DFT results

Compound	Case	Method	Remark	Result
surface reaction CHCHCHCO_ads → CCHCHCO_ads + H_ads on single-crystal Ru(0001)	-	rev-vdW-DF2	this method missed its lab check	E$_{a}$ from the adsorbed reactant 0.26 eV
a-Si$_{3}$N$_{4}$ surface bearing 4.3 NH$_{2}$ groups and 4.3 NH groups per nm²	tricarbonyl(2,3-dimethylbutadiene)ruthenium adsorbed on a full inhibitor layer of acetic acid (bound by AcOH + NH2* → C2H3O2* + NH3; 4.3 per nm²), 1.16 nm² supercell	r2SCAN+rVV10	not checked against measurements; one patch of a glass that a learned potential made; the slab has a lower form	molecular E$_{ads}$, negative for exothermic adsorption -0.73 eV